Compound	Symmetry	Case	Method	Remark	Result
YCuZnAs2	P3m1	holes	r²SCAN + spin-orbit coupling	The undoped crystal's own electrons and holes change the coefficient by 10 μV/K or more up to 10¹⁸ per cm³ at 300 K, up to 10¹⁹ at 600 K and up to 10²⁰ at 900 K, and the second set's often at heavier doping and lower temperature too. Those values hang on the gap, and on giving electrons and holes the same relaxation time. r2SCAN usually makes a gap too narrow. HSE06 gives these bands a gap of 0.37 eV	maximum power factor divided by relaxation time at room temperature 5.8 ×10¹⁰ W/(m K² s); maximum power factor divided by relaxation time at 600 K 20 ×10¹⁰ W/(m K² s); maximum power factor divided by relaxation time at 900 K 40 ×10¹⁰ W/(m K² s)
bismuth zinc oxyborate	Pba2	-	r2SCAN meta-GGA	-	n_a 2.100; refractive index n_b (E ∥ b) 2.031; refractive index for polarisation parallel to the c-axis 2.068
tristrontium diarsenide	Pnma	holes	HSE06 + spin-orbit coupling	-	Seebeck coefficient S at room temperature and doping concentration 1e+18 cm⁻³ 486 uV/K; Seebeck coefficient S at room temperature and doping concentration 1e+19 cm⁻³ 293 uV/K; Seebeck coefficient S at room temperature and doping concentration 1e+20 cm⁻³ 136 uV/K; Seebeck coefficient S at room temperature and doping concentration 1e+21 cm⁻³ 51 uV/K
MgBe2P2	P-3m1	at 300 kelvin	r2SCAN meta-GGA	-	100 × F_cubic/F_harmonic at classical thermal displacements 20; four-phonon percentage of the total scattering rate of heat-carrying phonons 11; percentage contribution of tunneling to thermal conductivity 1